At the r2SCAN+rVV10 level, the band of the scissor of CH2 bonded to two C (mixed with the antisymmetric deformation of CH3 bonded to O; antisymmetric deformation of CH3 bonded to C; 2 modes per cell) at the reacting site after the step O-H* + Si(nPr)(OMe)3 → O-Si(nPr)(OMe)2* + MeOH on hydroxylated (101) face of α-cristobalite SiO2 with 4.9 OH nm⁻² present as single silanols (in-plane cell area of 1.6 nm²) (remark: such values missed their lab check in r2SCAN+rVV10; the product may have lower forms) shows a lowest harmonic normal-mode frequency within the band of 1486 1/cm and a harmonic wavenumber of the highest mode in the band of 1493 1/cm.
At the DFT (PBEsol) level, wurtzite GaN with La on 16.7% of the cation sites ((0001) film at -1% biaxial strain, one quasi-random Ga40La8N48 cell, lowest unconstrained path found for polarization reversal in 48 formula units) (remark: not checked against measurements) shows a polarization reversal barrier of 73.5 meV per formula unit.
According to PBE0-D3(BJ)//ωB97X-D3(BJ), the gas-phase dissociative ionization e⁻ + SiCl3(StBu) → SiCl2(StBu)⁺ + Cl + 2 e⁻ (remark: not checked against measurements) has a thermodynamic threshold (T = 0 K) of 11.38 eV.
At the harmonic transition-state theory on r2SCAN+rVV10//rev-vdW-DF2 level, cyclo[CH(SiI3)CHCHCHCH](ads) → C5H5(ads) + SiI3(ads) over Si-terminated CoSi2 (111) (remark: the same calculation in rev-vdW-DF2 missed its lab check on barriers) shows a log10(k_f/s⁻¹) at 200 °C of 1.5, a log10(k_f/s⁻¹) at 300 °C of 3.8, a log10(k_f/s⁻¹) at 400 °C of 5.4, a base-10 logarithm of the per-site reverse rate constant in s⁻¹ at 300 °C and unit coverages of -5.9 and a reactive sticking coefficient at 300 °C (log10) of -5.0.
At the r2SCAN+rVV10 level, SiH3Cl on β-Si3N4(0001) with surface coverages of 6.0 NH2/nm² and 6.0 NH/nm² (undissociated, 0.67 molecules/nm²) shows a Bader net charge on the adsorbed molecule or its fragments of -0.06 e and a vacuum energy level shift on adsorption of 0.47 eV.
At the r2SCAN+rVV10 level, zinc-doped Hf0.5Zr0.5O2 in the polar Pca2_1 phase, Zn on 6.25% of cation sites with compensating V_O on 3.12% of O sites (unstressed, disorder represented by a single Hf15Zr15Zn2O62 quasirandom cell) shows an effective coordination number around O of 3.4 and a mean bond distance of O to its bonded neighbours of 2.128 Å.
According to a mean-field microkinetic model on optB88-vdW//rev-vdW-DF2 (worse than guessing on published processes), thermal ALD of TaSi2 on Si-terminated TaSi2(10-12) using Ta((CH3)3CN)(N(CH3)2)3 followed by Si3H8 (doses: 10 Pa for 2 s then 100 Pa for 10 s, with 5 s purges) (remark: this model missed its lab check; growth from the precursor alone may be false; the model has no sink for the precursor's carbon, so any that stays limits growth; saturation is unsure, as dense layers rebuild the surface; no growth of TaSi2, with solid Si3N4 favoured; that may be false, as this functional puts deposition too far uphill) has a net growth per cycle of silicon at a deposition temperature of 100 °C of 0.00 atoms/nm² and a net growth per cycle of tantalum at a deposition temperature of 100 °C of 0.00 atoms/nm².
At the DFT (PBEsol) level, chlorine substituting for scandium at the Σ3 (112)[1-10] symmetric tilt grain boundary in L1_2 Al3Sc (Γ = 1/1.64 atoms/nm²) (remark: not checked against measurements; the cut leaves faces that lie above the crystal's plain ones) shows a solute-induced change in the work of separation per solute atom in the Rice-Wang model, lowest-energy site on either fracture surface (negative = embrittling) of -2.36 eV.
According to r2SCAN with HSE06 band edges, an Au-on-Zn substitution (Au_Zn) in zinc selenide (ZnSe) (optimal growth conditions for doping, Au at 0 eV and Zn at -1.44 eV on a chemical-potential scale where the pure elements are 0) (remark: the defect may not keep this charge in a larger cell; not checked against measurements) has a charge-state +2 formation energy (E_F at the VB maximum) of 1.60 eV.
At the HSE06 hybrid DFT level, the Te–vacancy pair (Te_Si–Vac_Si) in Si (charge +1, spin 1/2, about Cs symmetry, nucleus: Si with 3 Si at 2.35 to 2.48 Å, 3.7 Å from the atom with the most spin, mean of 2 alike) (remark: the isotropic part lacks core polarization) shows an isotropic HFCC of ²⁹Si of -27.0 MHz and an axial component b of the ²⁹Si hyperfine tensor (A∥ = a + 2b) of -2.00 MHz.
According to HSE06 hybrid DFT, an O vacancy near the interface of amorphous Al2O3 on amorphous InGaZn4O7 (5.1 Å into the amorphous Al2O3 from interface 2, at a site bonded to 3 Al) (remark: one site in one model; shallow levels aren't counted; a lower structure may be missing) has a q for E_VBM ≤ E_F ≤ E_CBM in a-InGaZn4O7 of 2 e.
According to scalar-relativistic r2SCAN, an isolated pair of neutral Cr and Tl atoms (lowest electronic state found, head-on collision, by centre-of-mass energy) (remark: not checked against measurements) has a r_min at 300 eV of 0.887 Å, a r_min at 1000 eV of 0.654 Å and a r_min at 3000 eV of 0.4706 Å.